Relaxed structures from a DFT study of the aqueous cleavage of the Si-H bond of Si(SiH3)2F-H (a cluster model of silicon) by water (helped by NH3); 3 further explicit waters

They can include metastable forms and fragments. Learned potentials proposed many of the starting structures.

The products' complex (1 F, 18 H, 1 N, 4 O and 3 Si atoms, singlet), relaxed in B3LYP-D4 in a continuum of water:
27
pbc="F F F"
F 2.278 -1.034 -0.863
Si 1.119 0.082 -1.263
Si 2.35 1.987 -1.935
Si -0.067 -0.922 -3.046
H -0.19 -3.343 0.58
O 0.191 0.38 0.003
N -2.259 -0.532 0.551
O 0.859 -0.255 2.512
O -1.625 -1.109 3.27
O -0.264 2.897 0.815
H 1.432 3.04 -2.452
H 3.322 1.665 -3.017
H 3.111 2.564 -0.791
H 0.836 -1.296 -4.17
H -0.776 -2.152 -2.594
H -1.088 0.022 -3.578
H -1.295 -0.171 0.251
H -1.972 -0.494 3.934
H -2.973 0.186 0.395
H -2.207 -0.766 1.566
H -2.506 -1.37 0.015
H 0.674 -0.034 1.555
H 1.498 -0.983 2.485
H -0.698 -0.805 3.092
H -0.074 -2.597 0.67
H 0.4 3.073 1.498
H -0.075 1.967 0.516

An intermediate (1 F, 18 H, 1 N, 4 O and 3 Si atoms, singlet), relaxed in B3LYP-D4 in a continuum of water:
27
pbc="F F F"
F 1.641 -1.357 1.504
Si 0.444 -2.008 0.137
Si 1.71 -0.669 -1.333
Si -1.229 -1.127 1.534
H 1.004 -3.353 0.45
O 2.051 1.174 2.062
N 0.299 2.782 0.585
O -1.831 1.645 -0.839
O -1.89 -0.589 -2.391
O -0.748 -2.616 -1.071
H 3.177 -0.854 -1.135
H 1.448 0.785 -1.135
H 1.432 -0.949 -2.773
H -0.93 0.258 1.99
H -1.332 -1.958 2.771
H -2.592 -1.106 0.928
H 1.892 0.21 1.889
H 1.904 1.288 3.013
H 0.873 3.292 -0.095
H -0.137 3.46 1.219
H -0.453 2.258 0.073
H -1.818 0.822 -1.392
H -2.607 1.548 -0.267
H -1.473 -1.375 -1.936
H -1.381 -0.469 -3.207
H -0.371 -3.23 -1.719
H 0.916 2.136 1.139

An intermediate (1 F, 18 H, 1 N, 4 O and 3 Si atoms, singlet), relaxed in B3LYP-D4 in a continuum of water:
27
pbc="F F F"
F -3.89 0.897 0.076
Si -2.273 0.424 0.148
Si -1.468 1.098 -1.95
Si -1.486 1.608 2.016
H -2.45 -1.034 0.337
O 1.028 -1.911 -1.832
N 0.183 -2.078 2.368
O 2.202 1.215 0.155
O 2.936 0.033 -2.213
O 0.006 -0.433 0.242
H -2.454 1.98 -2.635
H -0.196 1.854 -1.813
H -1.219 -0.074 -2.832
H -0.313 2.442 1.643
H -1.07 0.687 3.106
H -2.535 2.516 2.56
H 0.381 -1.925 -2.554
H 2.297 -0.721 -2.154
H 0.676 -1.647 3.154
H 0.659 -2.962 2.171
H -0.752 -2.318 2.707
H 0.766 0.2 0.282
H 1.942 2.132 -0.023
H 2.542 0.87 -0.708
H 3.814 -0.376 -2.206
H 0.576 -1.428 -1.094
H 0.1 -1.047 1.049

The reactants' complex (1 F, 18 H, 1 N, 4 O and 3 Si atoms, singlet), relaxed in B3LYP-D4 in a continuum of water:
27
pbc="F F F"
F 1.939 -1.535 2.679
Si 1.063 -0.73 1.486
Si 2.735 0.454 0.341
Si -0.449 0.549 2.746
H 0.487 -1.89 0.77
O 0.488 -0.922 -2.678
N -0.637 2.949 -0.441
O -1.403 -2.859 -2.227
O -2.569 -1.164 -0.399
O -0.236 0.281 -0.328
H 4.029 0.391 1.075
H 2.957 -0.107 -1.019
H 2.361 1.885 0.196
H -0.253 0.328 4.206
H -1.858 0.208 2.416
H -0.248 1.997 2.476
H 0.308 -0.419 -1.844
H 1.42 -1.18 -2.619
H -1.509 3.232 0.012
H -0.664 3.324 -1.392
H 0.118 3.436 0.047
H -0.651 -2.249 -2.432
H -2.217 -1.86 -1.008
H -1.124 -0.156 -0.317
H -2.692 -1.61 0.453
H -0.993 -3.637 -1.821
H -0.401 1.284 -0.376
